Calculated properties

Q: What does rev-vdW-DF2 give for the reaction RuCp2* + H* → Ru(Cp)* + CpH* on Ru(10-15) (remark: this method missed its lab check; only an estimate, as no saddle converged)?
A: The activation barrier from the separately adsorbed reactants is 1.44 eV.

Task: estimate the HSE06 on r²SCAN geometries result for an In atom (bonded to 6 O; 3.86 Å from the defect) at interstitial H (charge +1; as a hydroxyl; nearest metals Ga at 2.4 Å, Ga at 2.5 Å, In at 2.7 Å, Ga at 2.8 Å and In at 3.5 Å) in amorphous InGaZnO4 of low density (5.53 g/cm³) (remark: such values missed their lab check, which had only other elements; a learned potential made the glass).
Answer: quadrupole coupling C_Q of ¹¹⁵In 166 MHz

Task: estimate the DD-r²SCAN result for the Hg_Zr defect in monoclinic O₂Zr (net magnetization 1 μB (q = +1), 0 μB (q = 0), metastable geometry for q = +1) (remark: the host also self-traps holes; such barriers missed their lab check, and real ones can be far lower).
Answer: Marcus capture barrier (hole capture at charge 0) 0.03 eV

Task: estimate the CCSD(T)//ωB97X-D3(BJ) result for O⁻ formation from gaseous ReO(NH₂) by electron-induced ion-pair dissociation, leaving Re(NH₂)⁺ (remark: not checked against measurements; some of this molecule's thresholds have a large triples correction).
Answer: thermochemical threshold energy at 0 K 12.56 eV

Q: What does transition-state theory on optB88-vdW//r²SCAN+rVV10 give for the reaction N-H* + Ru(dmpd)2 → N-Ru(dmpd)* + Hdmpd (Ru(dmpd)2 = bis(2,4-dimethylpentadienyl)ruthenium) on NH₂/NH-terminated amorphous Si₃N₄ (4.3 NH₂/nm², 4.3 NH/nm²) (in-plane cell area 1.16 nm², pressure of the gas 10 Pa) (remark: not checked against measurements; its edge-sharing tetrahedra may be unusually reactive; one patch of a glass that a learned potential made; the slab has a lower form)?
A: The Arrhenius activation energy of desorption of the gaseous product (250 °C) is 1.38 eV and the log10 of the rate constant of desorption of the gaseous product in s⁻¹ (250 °C) is 7.0.

Q: What does transition-state theory on optB88-vdW//r²SCAN+rVV10 give for the reaction [C5H7O2]* + Hf(NMe2)4 → NMe2* + [C5H7O2]Hf(NMe2)3* (Hf(NMe2)4 = tetrakis(dimethylamido)hafnium) at a full inhibitor layer of acetylacetone (enol) (bound by Hacac → C5H7O2* + ½ H2; 3.4 per nm²), less one molecule per cell, on TiN(100) (clean surface) (in-plane cell area 1.78 nm², pressure of the gas 10 Pa) (remark: not checked against measurements; other bonds change too; with estimated vibrations)?
A: The log10 of the reverse rate constant in s⁻¹ (250 °C) is 1.6.

Task: estimate the r²SCAN result for O_i in a-In-Ga-Zn-O (In:Ga:Zn = 2:1:3) (at a site where it rests at charge 0 as a peroxide ion, with O bonded to Ga at 1.91 Å, In at 2.38 Å, and O bonded to Zn at 2.01 Å, Zn at 2.02 Å, Zn at 2.15 Å) (remark: a learned potential made the glass; not checked against measurements, and a related check on crystals missed; one site in one model; includes a lasting rearrangement of the glass).
Answer: transition level above valence band (0/-2) 0.37 eV

Q: What does r²SCAN+rVV10//rev-vdW-DF2 give for SiCl₂F(a) → SiClF(a) + Cl(a) on NiSi(111)-Ni/Si (remark: the same calculation in rev-vdW-DF2 missed its lab check)?
A: The activation barrier from the adsorbed reactant is 0.23 eV.

Task: estimate the HSE06 result for the N_O defect in anatase O₂Ti [I4₁/amd] (charge 0, spin 1/2, about C2v symmetry, nucleus: O with 3 Ti at 1.92 to 2.00 Å, 2.52 Å from the atom with the most spin, mean of 2 alike) (remark: this charge is never the stable one).
Answer: isotropic ¹⁷O hyperfine coupling a -1.71 MHz, axial ¹⁷O hyperfine coupling b (A∥ = a + 2b) -2.23 MHz, quadrupole coupling eQVzz/h of ¹⁷O -1.25 MHz, field-gradient asymmetry η 0.46, net spin on the atom (in its Voronoi cell) 0.014 electrons and net p spin on the atom (in its PAW sphere) 0.013 electrons

Q: What does PBEsol (partly with r²SCAN force constants) + T-matrix and Boltzmann transport give for the Y_B defect in BN [F4̄3m] (zero net charge) (remark: the same calculation in r2SCAN missed its lab check; from a small supercell, whose images affect the defect strongly)?
A: The lattice thermal conductivity at 300 K (1e17 defects/cm³) is 862 W/(m K), the lattice thermal conductivity at 300 K (1e18 defects/cm³) is 823 W/(m K), the lattice thermal conductivity at 300 K (1e19 defects/cm³) is 651 W/(m K), the lattice thermal conductivity at 300 K (1e20 defects/cm³) is 278 W/(m K) and the lattice thermal conductivity at 300 K (1e21 defects/cm³) is 65.8 W/(m K).

Q: What does transition-state theory on optB88-vdW//r²SCAN+rVV10 give for the reaction O-H* + Si(nPr)(OMe)3 → O-Si(nPr)(OMe)2* + MeOH (Si(nPr)(OMe)3 = trimethoxy(propyl)silane) on a-Ta₂O₅ slab with 4.7 surface OH per nm² (in-plane cell area 1.27 nm², pressure of the gas 10 Pa) (remark: r2SCAN+rVV10 missed its lab check on sticking probabilities; one patch of a glass that a learned potential made; other bonds change too; the saddle may be that of another motion; the slab has a lower form)?
A: The log10 of the reverse rate constant in s⁻¹ (250 °C) is -2.9.

Q: What does RPBE-D3//r²SCAN+rVV10 give for Cl2 adsorbed on 4H-SiC(0001), with one OH on each top Si atom (coverage 1.02 per nm², intact) (remark: not checked against measurements; an idealized termination)?
A: The adsorption energy (negative if bound) is -0.21 eV.

Q: What does RPBE give for PtCd [P4/mmm]?
A: The lattice constant a is 3.0312 Å and the lattice constant c is 3.9171 Å.

Q: What does r²SCAN give for a hydroxyl's H at interstitial H (charge +1) in Ga-Zn-O in the amorphous phase (Ga:Zn at. ratio 1:5) (remark: such values missed their lab check, which had only other elements; a learned potential made the glass; some sites include a lasting rearrangement of the glass)?
A: The size of the quadrupole coupling C_Q of ²H (mean over 8 sites) is 0.260 MHz, the size of the quadrupole coupling C_Q of ²H (lowest of 8 sites) is 0.187 MHz, the size of the quadrupole coupling C_Q of ²H (highest of 8 sites) is 0.298 MHz and the scatter (1σ) of the size of the quadrupole coupling C_Q of ²H (over 8 sites) is 0.046 MHz.

Q: What does PBE0-D3(BJ)//ωB97X-D3(BJ) give for gaseous GaCl3(NCMe) (name: (acetonitrile)trichlorogallium) (remark: not checked against measurements)?
A: The vertical ionization energy is 10.21 eV, the adiabatic ionization energy is 9.69 eV, the adiabatic electron affinity (the anion is in loosely held pieces) is 1.57 eV and the anion vertical detachment energy (the anion is in loosely held pieces) is 3.73 eV.

Q: What does ωB97X-D3(BJ) give for the transition state of the gas-phase protolysis Ru(C2H5)Cp(CO)2 + H2O2 → Ru(OOH)Cp(CO)2 + C2H6 (S = 0 pathway)?
A: The Ru-C distance (breaking bond) is 2.35 Å, the Ru-C Mayer bond order (breaking bond) is 0.49, the H-O distance (breaking bond) is 1.37 Å, the H-O Mayer bond order (breaking bond) is 0.30, the Ru-O distance (forming bond) is 2.25 Å and the Ru-O Mayer bond order (forming bond) is 0.35.